Fe2Ga2S5 (P-3m1), +2.4% uniaxial strain along [11-20]
functional: r²SCAN+rVV10
remark: not the ground state; without LO-TO splitting
highest phonon wavenumber at q = 0 (without LO–TO splitting): 439 cm⁻¹

elpasolite AlLiK2H6, biaxially strained by +1.6% in the (001) plane, cell otherwise fixed
functional: r2SCAN
remark: without LO-TO splitting
highest phonon wavenumber at q = 0 (without LO–TO splitting): 1493 cm⁻¹